PBEsol+SOC gives CoFeNi2Pt2 in P-6m2, hexagonal (superlattice period 1 + 1) a magnetization M of 1.1 μ_B/atom.
AM05 predicts that full-Heusler Ru2SiV (remark: not the ground state) has a magnetization M of 0.2 μ_B/atom.
HSE06 hybrid DFT predicts that Co3IrNbTa in R3m, rhombohedral has a magnetization M of 1.1 μ_B/atom.
DFT (PBEsol) gives CoCuFeNi in Pmn2_1, orthorhombic (superlattice period 2 + 2) a magnetization M of 1.2 μ_B/atom.
HSE06 hybrid DFT gives Am2BrClO2 in P4mm, tetragonal (superlattice period 1 + 1) a magnetization M of 2.0 μ_B/atom.
mBEEF predicts that Eu2Zn2SiGe in P-6m2 (1 + 1 superlattice) has a magnetization M of 2.3 μ_B/atom.
r2SCAN meta-GGA predicts that PtCo4 in I4/m has a magnetization M of 1.6 μ_B/atom.
PBEsol+SOC predicts that AgAuCe2Ge2 in P3m1, trigonal (superlattice period 1 + 1) has a magnetization M of 0.3 μ_B/atom.